Calculated properties

Within WC, Be₁₂Ti (I4/mmm, no. 139) is found to have a mean density of states in a window of roughly ±0.4 eV centred on EF of 0.214 states/eV per atom.
Within optB88-vdW, TiW₂Mo₄Al (R-3m, no. 166) (R-3m-type order, 50% pairs of dissimilar atoms) is found to have a mean density of states in a window of roughly ±0.4 eV centred on EF of 0.901 states/eV per atom.
Within r2SCAN meta-GGA, HfIrSb (P4/nmm, no. 129) (remark: doubtful) is found to have a mean density of states in a window of roughly ±0.4 eV centred on EF of 0.300 states/eV per atom.
Within mTASK, C₆H₁₂AgN₂O₈ (P-1, no. 2) (at p = 4 GPa) (remark: doubtful: the average over energy may be far from the value at the Fermi level itself, and can even change the other way) is found to have a mean density of states in a window of roughly ±0.4 eV centred on EF of 0.097 states/eV per atom.
Within N12, TiNiCo₆ (P4/mmm, no. 123) (P4/mmm-type order, 33% pairs of dissimilar atoms) is found to have a mean density of states in a window of roughly ±0.4 eV centred on EF of 1.281 states/eV per atom, a near-EF spin polarization of -50.08 % and a maximum local spin moment of 1.526 μB.
Within DFT (PBEsol), In₈P₃Sb₅ (C222, no. 21) is found to have a mean density of states in a window of roughly ±0.4 eV centred on EF of 0.422 states/eV per atom.
Within DFT (PBEsol), Ca₆VSO₇ (F-43m, no. 216) (remark: doubtful: the average over energy may be far from the value at the Fermi level itself, and can even change the other way) is found to have a mean density of states in a window of roughly ±0.4 eV centred on EF of 0.273 states/eV per atom.
Within vdW-DF, VSb₃Se₈ (R-3m, no. 166) is found to have a mean density of states in a window of roughly ±0.4 eV centred on EF of 0.390 states/eV per atom, a near-EF spin polarization of 16.52 % and a maximum local spin moment of 1.526 μB.
Within vdW-DF, FeCo₄Pt₆Ni (Pmm2, no. 25) is found to have a mean density of states in a window of roughly ±0.4 eV centred on EF of 1.134 states/eV per atom, a near-EF spin polarization of -51.52 % and a maximum local spin moment of 2.956 μB.
TiNb2AlC2 (P63/mmc) was studied in r2SCAN meta-GGA, where its mean density of states in a window of roughly ±0.4 eV centred on EF equals 0.290 states/eV per atom, its shear modulus (VRH average) equals 138.8 GPa, its aggregate Young's modulus Y (VRH) equals 338.6 GPa, its elastic stiffness constant C11 equals 380.6 GPa, its elastic stiffness constant C12 equals 106.0 GPa and its elastic stiffness constant C13 equals 123.5 GPa.
Within WC, InAu2Sb (Pm) is found to have a mean density of states in a window of roughly ±0.4 eV centred on EF of 0.399 states/eV per atom.
Within HSE06+D3(BJ), NbSnS₄ (Pmmn, no. 59) is found to have a mean density of states in a window of roughly ±0.4 eV centred on EF of 0.265 states/eV per atom.
Within rev-vdW-DF2, In₅SbTe₉ (P31m, no. 157) is found to have a mean density of states in a window of roughly ±0.4 eV centred on EF of 0.428 states/eV per atom.
Ta2Nb2Ru5Co (C2/m) was studied in DFT (PBEsol) (remark: doubtful: it relaxed to a cell whose proportions differ from the given one's by over 8%), where its mean density of states in a window of roughly ±0.4 eV centred on EF equals 0.642 states/eV per atom and its E_rel (reference: Cm ordering, 80% unlike pairs) equals 4.963 meV/atom.
MnPd₅As (P4/mmm, no. 123) (biaxial ε∥ = -1%, (001) plane) was studied in v2-sregTM (remark: not the ground state), where its mean density of states in a window of roughly ±0.4 eV centred on EF equals 0.389 states/eV per atom and its maximum local spin moment equals 4.034 μB.
Within HSE06 hybrid DFT, TaNbMo₁₂ (R-3, no. 148) (biaxial ε∥ = +0.75%, (0001) plane) is found to have a mean density of states in a window of roughly ±0.4 eV centred on EF of 0.413 states/eV per atom.
Within r²SCAN+rVV10, ScTl₃C₃ (P6₃/mmc, no. 194) is found to have a mean density of states in a window of roughly ±0.4 eV centred on EF of 0.177 states/eV per atom.
Within HSE06 hybrid DFT, Ti₆C₃N₂ (C2/m, no. 12) (biaxial ε∥ = -1%, (010) plane) is found to have a mean density of states in a window of roughly ±0.4 eV centred on EF of 0.269 states/eV per atom.
Within HSE06 hybrid DFT, AuGeSb (P213) (on the lattice of AuSnSb) is found to have a mean density of states in a window of roughly ±0.4 eV centred on EF of 0.338 states/eV per atom.
FeCo₃ (Pmmn, no. 59) (at p = 7.5 GPa) was studied in BEEF-vdW, where its mean density of states in a window of roughly ±0.4 eV centred on EF equals 1.449 states/eV per atom, its near-EF spin polarization equals -3.44 % and its maximum local spin moment equals 2.357 μB.
Within revTPSS, SrCa₂CuSi₂O₈ (P-3m1, no. 164) is found to have a mean density of states in a window of roughly ±0.4 eV centred on EF of 0.180 states/eV per atom, a near-EF spin polarization of -99.76 % and a maximum local spin moment of 0.712 μB.
Co₆Zn₂CdSi₃ (Cmmm, no. 65) was studied in DFT (PBEsol), where its mean density of states in a window of roughly ±0.4 eV centred on EF equals 0.588 states/eV per atom.
CoIr4Fe3 (I4/mmm) was studied in v2-sregTM (remark: doubtful), where its mean density of states in a window of roughly ±0.4 eV centred on EF equals 1.099 states/eV per atom, its near-EF spin polarization equals 4.17 % and its maximum local spin moment equals 2.392 μB.
Ir₈Ni₃ (C2/m, no. 12) (ε_[001] = +0.75%, uniaxial) was studied in DFT (PBEsol), where its mean density of states in a window of roughly ±0.4 eV centred on EF equals 1.189 states/eV per atom, its energy difference ΔE with respect to the unstrained lattice equals 0.766 meV/atom and its axial stress under uniaxial loading (tensile positive) equals 2.572 GPa.
Ba₄CuPdSi₆ (Fmm2, no. 42) was studied in AM05, where its mean density of states in a window of roughly ±0.4 eV centred on EF equals 0.469 states/eV per atom.
Mo3TiS7Te (Pm) was studied in optPBE-vdW, where its mean density of states in a window of roughly ±0.4 eV centred on EF equals 0.409 states/eV per atom.
Within DFT-LDA, Ga₂Sn₄BiAs (Aem2, no. 39) is found to have a mean density of states in a window of roughly ±0.4 eV centred on EF of 0.177 states/eV per atom.
Within r2SCAN meta-GGA, ZrTa₂Fe₃ (P4/mmm, no. 123) (FM) is found to have a mean density of states in a window of roughly ±0.4 eV centred on EF of 0.713 states/eV per atom, a near-EF spin polarization of 27.21 % and a maximum local spin moment of 1.467 μB.
SnPtS2Te2 (Imm2) (+1% uniaxial strain along [010]) was studied in WC, where its mean density of states in a window of roughly ±0.4 eV centred on EF equals 0.248 states/eV per atom.
Y₈C₂BiPb₃ (Amm2, no. 38) (biaxial ε∥ = -0.8%, (001) plane) was studied in HSE06 hybrid DFT, where its mean density of states in a window of roughly ±0.4 eV centred on EF equals 0.400 states/eV per atom.
Al₃S₄ (Fd-3m, no. 227) was studied in OFR2, where its mean density of states in a window of roughly ±0.4 eV centred on EF equals 0.242 states/eV per atom and its energy per atom referenced to the C2/m structure equals -28.07 meV/atom.
NbMoSe₄ (R3m, no. 160) (at p = 8 GPa) was studied in r²SCAN+D3(BJ), where its mean density of states in a window of roughly ±0.4 eV centred on EF equals 0.352 states/eV per atom.